{"formula": "tetragonal In2Ga2AlSb5", "sg": "No. 119", "xc": "r²SCAN", "mean electron mass [electron masses]": 0.03}
{"formula": "K2PbSn2Se4", "sg": "C2/m", "xc": "r²SCAN", "mean electron mass [electron masses]": 0.29}
{"formula": "monoclinic SnPtSe4", "sg": "No. 12", "case": "sheet, layer count 2", "xc": "optB88-vdW", "mean electron mass [electron masses]": 0.50}
{"formula": "triclinic B5P2AsSb2", "sg": "No. 1", "xc": "HSE03", "mean electron mass [electron masses]": 0.28}
{"formula": "cubic CsLiSeO4", "sg": "No. 216", "xc": "r2SCAN+D3(BJ)-ATM", "mean electron mass [electron masses]": 0.63}
{"formula": "orthorhombic KSnBr3 (potassium tin tribromide)", "sg": "No. 63", "xc": "r²SCAN", "mean electron mass [electron masses]": 0.49}
{"formula": "monoclinic SnGeB4O6F4", "sg": "No. 8", "xc": "r2SCAN+rVV10", "remark": "doubtful", "mean electron mass [electron masses]": 1.41}
{"formula": "monoclinic CsRbAu2SSe", "sg": "No. 6", "xc": "HSE", "mean electron mass [electron masses]": 0.33}
{"formula": "Li2ZnSiSeSTe2", "sg": "P1", "xc": "r²SCAN", "remark": "doubtful", "mean electron mass [electron masses]": 0.31}
{"formula": "monoclinic HfZrS2Se2", "sg": "No. 12", "case": "sheet, layer count 5", "xc": "optB88-vdW", "mean electron mass [electron masses]": 0.43}
{"formula": "orthorhombic Nb2O5 (niobium pentoxide)", "sg": "No. 59", "experimental value": "Nb2O5 (α): electron mass 4 m_e (oxygen-deficient, n-type, Seebeck effect)", "xc": "SOGGA", "mean electron mass [electron masses]": 0.61}
{"formula": "rhombohedral Sc4Si3GeO14", "sg": "No. 166", "xc": "r²SCAN", "remark": "doubtful", "mean electron mass [electron masses]": 2.63}
{"formula": "Ba4ZnCdAs2Sb2", "sg": "Cm", "xc": "BLYP+D3(BJ)", "remark": "doubtful: the gap is so narrow that the bands may be inverted", "mean electron mass [electron masses]": 0.13}
{"formula": "trigonal Mg2Ga2S5", "sg": "No. 164", "case": "sheet, 1 layer thick", "xc": "rVV10", "mean electron mass [electron masses]": 0.19}
{"formula": "rhombohedral AlCl3 (aluminum chloride)", "sg": "No. 148", "case": "sheet, layer count 3", "xc": "rVV10", "remark": "doubtful: the result may have an error that comes from the set-up or the analysis", "mean electron mass [electron masses]": 0.74}
{"formula": "rhombohedral Li12Ta3BiO16", "sg": "No. 160", "xc": "GGA-PBEsol", "mean electron mass [electron masses]": 1.76}
{"formula": "tetragonal Ba2TeH2", "sg": "No. 139", "xc": "GGA-PBEsol", "mean electron mass [electron masses]": 0.41}
{"formula": "MgCd2ZnTe4", "sg": "Cm", "xc": "r²SCAN", "mean electron mass [electron masses]": 0.13}
{"formula": "monoclinic InGa5Te4S2", "sg": "No. 8", "case": "sheet, layer count 2", "xc": "HSE06+D3(BJ)", "mean electron mass [electron masses]": 0.31}
{"formula": "tetragonal Sr2AlBiO6", "sg": "No. 87", "xc": "LDA", "mean electron mass [electron masses]": 0.38}
{"formula": "monoclinic K2MgZrSe4", "sg": "No. 10", "xc": "MVS", "remark": "doubtful", "mean electron mass [electron masses]": 0.60}
{"formula": "orthorhombic Li4TaNbV2S8", "sg": "No. 44", "xc": "GGA-PBEsol", "remark": "doubtful: it relaxed to a cell whose proportions differ from the given one's by over 8%", "mean electron mass [electron masses]": 0.87}
{"formula": "monoclinic Ba2Sr2SnS5", "sg": "No. 8", "xc": "GGA-PBEsol", "remark": "doubtful", "mean electron mass [electron masses]": 0.46}
{"formula": "monoclinic MgGaAlSe2Te2", "sg": "No. 5", "xc": "GGA-PBEsol", "remark": "doubtful", "mean electron mass [electron masses]": 0.27}